DFT results

r2SCAN meta-GGA gives Li2CuCoO4 (space group Imma) a shear modulus of 92 GPa and a Young's modulus of 229 GPa.